First-principles data

| Crystal | Space group | Case | Functional | Theoretical gap between filled and empty levels [eV] |
|---|---|---|---|---|
| ordered Cd0.25Hg0.75Te | R3m, #160 | neutral cadmium on the mercury site (site 3 of 3), cell size N_atoms = 32 | LDA | 0.000 |
| In6NP5 | P3m1 | neutral O interstitial, 36-atom cell | r2SCAN-L | 0.000 |